Simulation summary

With PBE, we obtain for a neutral In vacancy defect (site 2 of 3) in trigonal ordered In0.75Ga0.25N (No. 156) (32-atom supercell) a M_tot per cell of 2.975 Bohr magnetons and a largest single-site spin moment (m_max) of 0.559 Bohr magnetons.
Calculations on the (11-20) rhombohedral ordered AlP0.5As0.5 surface (No. 160) (6.0 Å thick) with PBE+D3 yield a calculated lowest direct band-gap energy E_dir of 0.367 eV.
Calculations on a sheet of W2MoS5Se (Cm) (1 layer) with PBE+D3(BJ) yield a mean NN distance of 2.419 Å, a thickness between the outermost atoms of 3.325 Å, a unit-cell parameter a of 3.176 Å and a b-axis lattice constant of 16.50 Å.
Calculations on monoclinic TaMnGe4 (No. 12) with PET-OMat-S (machine-learned potential) yield an E_form of -0.05 eV/atom.
With LDA, we obtain for the (010) monoclinic Al6As4SbP surface (No. 8) (12.3 Å thick) a calculated lowest direct band-gap energy E_dir of 1.259 eV.
Calculations on a neutral Li interstitial in Al3PAs2 (C222) (24-atom cell, from the pure elements) with LDA (remark: doubtful: it includes the strain energy of another functional's geometry) yield a defect formation energy of 0.07 eV.
Calculations on the (111) cubic Co surface (No. 225) (6.1 Å thick) with PBE yield a mean NN distance of 2.466 Å, a vertical distance between the film's topmost and bottommost nuclei of 4.003 Å and a shortest interatomic distance of 2.466 Å.
Calculations on I substituting for Se in YSe (I4/mmm) (under -2.4% of biaxial strain in the (001) plane, 1 in 16) with LDA yield a N(E) within ~0.4 eV of E_F of 0.475 states/eV per atom.
Calculations on monoclinic Bi4Se3S2Te (No. 8) with PBE+D3 (remark: doubtful: the gap is so narrow that the bands may be inverted) yield a directionally averaged hole effective mass (harmonic mean) of 0.208 m_0.
With MACE-MPA-0 (machine-learned potential), we obtain for a neutral Au vacancy defect (site 1 of 2) in ε-Au3In (32-site supercell, μ_Au at the Au-rich limit) a defect formation energy of 0.17 eV.
Calculations on Hf2Zr3N5 (C2/m) with LDA yield a N(E) within ~0.4 eV of E_F of 0.321 states/eV per atom.
With WC, we obtain for a film with its surfaces parallel to the (100) planes of TiSi (roughly 10 angstroms thick) a N(E) within ~0.2 eV of E_F of 0.567 states/eV per atom.
With PBEsol, we obtain for the (10-10) hexagonal TiNiGa surface (No. 189) (17.4 Å thick) a calculated bandgap energy of 0.00 eV.
Calculations on the (100) orthorhombic Cd2HgSSe2 surface (No. 44) (4.3 Å thick) with PBEsol yield a conduction band minimum below the vacuum level of 4.09 eV.
With r²SCAN, we obtain for a neutral C vacancy defect (site 6 of 8) in monoclinic ordered Sn0.125Si0.875C (No. 6) (32-atom supercell) a calculated energy of the lowest unoccupied state relative to the highest occupied state of 0.000 eV.
Calculations on Al6P4SbAs (Cm) with PBEsol yield a D_calc of 3.017 g cm⁻³, a mean NN distance of 2.397 Å, a unit-cell parameter a of 6.876 Å, a b-axis lattice constant of 11.91 Å, a lattice parameter c of 6.876 Å and an interaxial angle β in the conventional cell of 109.4 deg.